DFT results

1. hexagonal MnAgP (#189): PBE (remark: not the ground state) DOS within ~0.2 eV of E_F 0.823 states/eV per atom, spin polarization near the Fermi level -29.29 %, largest local spin magnetic moment μ_spin 3.916 Bohr magnetons
2. tetragonal CaMnSe3 (#87), (110) in-plane biaxial strain of +1.5%: PBE (remark: not the ground state; doubtful: the cells may differ in a second way, such as a distortion that only some of them made, so their differences needn't come from the stated change) DOS within ~0.2 eV of E_F 0.259 states/eV per atom, spin polarization near the Fermi level -28.24 %, largest local spin magnetic moment μ_spin 3.206 Bohr magnetons, energy difference ΔE with respect to the unstrained lattice 1.179 meV atom⁻¹, average in-plane normal stress (+ tensile, − compressive) 1.363 GPa
3. cubic Pb2CoWS6 (#225), at p = 8 GPa: LDA (remark: doubtful) DOS within ~0.2 eV of E_F 0.612 states/eV per atom, spin polarization near the Fermi level 7.94 %
4. AlCu (Pm-3m), at 6 GPa: optB86b-vdW DOS within ~0.2 eV of E_F 0.307 states/eV per atom
5. InAgTe2 (P-421m): PBEsol (remark: doubtful) DOS within ~0.2 eV of E_F 0.236 states/eV per atom
6. tetragonal CuO (cupric oxide) (#131): MS2 DOS within ~0.2 eV of E_F 0.542 states/eV per atom, avg. Fermi velocity v_F 3.052 10⁵ m/s
7. rock salt zirconium nitride: rSCAN DOS within ~0.2 eV of E_F 0.317 states/eV per atom, avg. Fermi velocity v_F 10.62 10⁵ m/s
8. orthorhombic LaMnSi2 (#63), (100) in-plane biaxial strain of +2.4%: RPBE DOS within ~0.2 eV of E_F 0.393 states/eV per atom, spin polarization near the Fermi level -11.17 %, largest local spin magnetic moment μ_spin 1.991 Bohr magnetons [lab value: unstrained LaMnSi2 (TbFeSi2 type, Cmcm): ordered moment 2.07 μB (for Mn, neutron diffraction)]